First-principles data

Task: estimate the DFT (PBEsol) result for BaSrPd₂Te₂ [#7].
Answer: alloy formation enthalpy from the I41md parent compounds BaPdTe and SrPdTe 6.071 meV per atom